Pca2_1 ZrO2:(Al,Si) with 12.5% Al and 6.25% Si on the cation sublattice and 3.12% charge-compensating V_O on the O sublattice, stress-free, one quasi-random Zr26Al4Si2O62 cell by r2SCAN meta-GGA (remark: the polar phase is strongly distorted; linear only in small fields) → mean static permittivity (at fixed strain) 28.1, static permittivity along the long axis a (at fixed strain) 20.5, static permittivity along b (at fixed strain) 28.3, static permittivity along the polar axis c (at fixed strain) 35.4
Sr-doped m-Hf0.5Zr0.5O2 (P21/c), 3.12 cat% Sr, with 1.56% compensating O vacancies, clamped to the polar phase's (001) plane at +1% biaxial strain, in its own lowest orientation, one quasi-random Zr16Hf15SrO63 cell by DFT (PBEsol) (remark: not checked against measurements) → mean static permittivity (at fixed strain) 20.3, static permittivity normal to the film (at fixed strain, with its long axis along the film's normal and its twofold axis in the film's plane) 16.9, mean optical permittivity 5.10, lowest principal static permittivity (at fixed strain) 16.6, middle principal static permittivity (at fixed strain) 22.0, highest principal static permittivity (at fixed strain) 22.3
monoclinic P21/c phase of ZrO2 with 3.12% uncompensated vacancies on the O sublattice, stress-free, Zr32O62 cell by DFT (PBEsol) (remark: not checked against measurements) → mean static permittivity (at fixed strain) 21.2, mean optical permittivity 6.14, lowest principal static permittivity (at fixed strain) 17.2, middle principal static permittivity (at fixed strain) 22.3, highest principal static permittivity (at fixed strain) 24.2
polar orthorhombic (Pca21) HfO2 with Sr on 3.12% of the cation sites and compensating vacancies on 1.56% of the O sites, (111) film at 0% biaxial strain, one quasi-random Hf31SrO63 cell by DFT-LDA (remark: not checked against measurements) → mean static permittivity (at fixed strain) 21.2, static permittivity normal to the film (at fixed strain) 21.5, mean optical permittivity 5.10, static permittivity along the long axis a (at fixed strain) 19.1, static permittivity along b (at fixed strain) 22.8, static permittivity along the polar axis c (at fixed strain) 21.6